Simulation summary

Formula, Space group, Theory, Remark, Bulk modulus [GPa]
Ta5Nb, Cmmm, DFT-PBEsol, -, 204
V6AlGe, "Amm2, #38", DFT-PBEsol, -, 186
HfNb3CN2, "Imm2, #44", MACE-MPA-0 (machine-learned potential), -, 257
Ag3SbS2TeSe, P1, PET-OMAD-S (machine-learned potential), -, 34
InSnO2, "R-3m, #166", SevenNet-0 (machine-learned potential), -, 102
BaIn2O4, "I41/amd, #141", HISS+SOC, -, 134
ErSeF, "P4/nmm, #129", SevenNet-0 (machine-learned potential), -, 87
Ti5Mo3, Im-3m, DFT (LDA), -, 179
Ni3PtN, Pm-3m, DFT-PBEsol, -, 261
Mn2P, P4/nmm, SevenNet-l3i5 (machine-learned potential), not the ground state, 179
SrGaP, "P3m1, #156", PET-OMAD-S (machine-learned potential), -, 46
MgPtAgIn, "F-43m, #216", PET-OMAD-S (machine-learned potential), -, 108